| Compound | Space group | System | Functional | Theoretical E_gap [eV] |
|---|---|---|---|---|
| C₃₆H₃₀Te₆ | P1̄ | - | PBE0-1/3 | 2.84 |
| Sr₂SiPtO₆ | I4/m | in the unit cell of Sr₂TiPtO₆ | N12 | 0.21 |
| Zn2Ge3 | C2/m | on the lattice of Mg2Ge3 | GGA-PBEsol | 0.00 |
| Fe3Co4Sn | P4/mmm | on the lattice of Fe3Co4Ge | PBEsol+DMFT | 0.00 |